monoclinic Ge2SSe3 (C2) (+2% biaxial strain in the (100) plane) was studied in GGA-PBE, where its E_strained − E_unstrained equals 0.865 meV atom⁻¹ and its mean biaxial stress (tension positive) equals 0.288 GPa. orthorhombic PbMoO5 (Amm2) (on the lattice of SnMoO5) was studied in GGA-PBEsol, where its average nearest-neighbor distance ⟨dNN⟩ equals 1.900 angstrom and its average Pb-site bond length (5 nearest neighbors) equals 2.074 angstrom.